Computed values

HSE06 (partly with r2SCAN force constants) + T-matrix and Boltzmann transport predicts that Fe on the Al site in zincblende aluminium arsenide (defect charge -1, spin moment 4 μB, concentration 1·10²⁰ cm⁻³, neglecting scattering by free electrons and holes) (remark: the same calculation in r2SCAN missed its lab check on dopants that give free carriers; the defect's scattering is probably a little low; leaves out scattering by the defect's spin or reorientation) has a mean inverse phonon lifetime at 0.5 THz from defect-induced force-constant changes alone of 0.011 ns⁻¹, a mean inverse phonon lifetime at 1 THz from defect-induced force-constant changes alone of 0.20 ns⁻¹, a mean inverse phonon lifetime at 1.5 THz from defect-induced force-constant changes alone of 1.3 ns⁻¹, a mean inverse phonon lifetime at 2 THz from defect-induced force-constant changes alone of 8.7 ns⁻¹, a mean inverse phonon lifetime at 3 THz from defect-induced force-constant changes alone of 51 ns⁻¹ and a mean inverse phonon lifetime at 4 THz from defect-induced force-constant changes alone of 33 ns⁻¹.
DD-PBE0 gives interstitial H in a non-crystalline In-Ga-Zn mixed oxide (In:Ga:Zn = 2:1:2 by moles of metal) (mean over sites, EF = Ec, versus ½H₂) (remark: a learned potential made the glass; not checked against measurements) an energy of formation for charge state +1 of -0.60 eV and an E_f (q = -1, hydride only at q = -1) of 0.79 eV.
r2SCAN predicts that the Σ37 (610)[001] symmetric tilt grain boundary in rock-salt TiN has a minimum N–N separation of 2.82 angstrom, a minimum N-Ti internuclear distance of 1.91 angstrom and a minimum Ti–Ti separation of 2.80 angstrom.
transition-state theory on ωB97M-V//r2SCAN+rVV10 gives bis(ethylcyclopentadienyl)ruthenium adsorbed on a full inhibitor layer of bis(dimethylamino)dimethylsilane (bound by SiMe2(NMe2)2 + H* → SiC4H12N* + C2H7N; 1.8 per nm²), less one molecule per cell, on a-Al₂O₃ with a surface OH coverage of 7.2 per nm² (A = 1.11 nm², P = 10 Pa) (remark: not checked against measurements; one patch of a glass that a learned potential made; the slab has a lower form; with estimated vibrations) a log10 θ_mol,eq (fractional, non-reactive) at 250 °C of -2.6.